Simulation summary

Q: What does r2SCAN+rVV10 give for a surface Rh atom (bonded to 9 Rh, and to As of the adsorbate; 0.1 Å above the adsorbate-free surface's top heavy atom) beside intact adsorbed AsH3 on adsorbate-free Rh(111) (coverage 1.01 per nm²) (remark: at best metastable, as a reacted form is lower)?
A: The minimum bond distance r_min(Rh–Rh) is 2.70 Å, the upper end of the Rh–Rh bond-length range is 2.73 Å and the substrate–adsorbate bond distance d(Rh–As) is 2.34 Å.